Co1 Eu2 N2 Rh1 (Pmmm, #47)
functional: PBEsol
Hubbard-I f-to-conduction-band excitation energy: 6.8 eV

CaSb2Br2 (R-3m)
functional: r2SCAN+rVV10
V/N: 34.2 Å3/atom

Ir1 P1 Zr1 (F-43m, #216)
functional: r²SCAN
V/N: 18.1 Å3/atom

Eu2 O2 Se1 (P-3m1, #164)
functional: r²SCAN
V/N: 18.6 Å3/atom